GGA-PBEsol gives Ti8GaC4 in I4/m a ΔHf of -0.74 eV/atom.

r²SCAN gives TiMo2Ge6 in No. 21 a ΔHf of -0.18 eV/atom.